{"compound": "free-standing rock-salt (Fm-3m) AlN(110) slab with 3 cation layers", "system": "clean slab", "method": "r²SCAN+rVV10", "remark": "not checked against measurements; unsure, as the film's gap is nearly or fully closed in r2SCAN+rVV10; it may have no barrier to the lower form; only metastable", "energy above the lowest structure found for this film [meV per cation]": 306}
{"compound": "free-standing (101) slab of polar orthorhombic (Pca21) Hf0.5Zr0.5O2 with 6 cation layers", "system": "P ∥ c, alternating Hf/Zr planes, unpassivated", "method": "r²SCAN+rVV10", "remark": "not checked against measurements; includes the effect of the field from its faces' net charge; it may have no barrier to the lower form; only metastable", "energy above the lowest structure found for this film [meV per cation]": 25}